| Crystal | Space group | System | Functional | a [Å] | Lattice parameter b [Å] | Lattice parameter c [Å] | Crystallographic density Dx [g/cc] | Average nearest-neighbor distance ⟨dNN⟩ [Å] | Minimum first-shell distance around V [Å] |
|---|---|---|---|---|---|---|---|---|---|
| VRuO4 | Cmmm | -1.2% uniaxial strain along [001] | DFT (PBE) | 6.601 | 6.700 | 2.765 | 5.866 | 1.921 | 1.907 |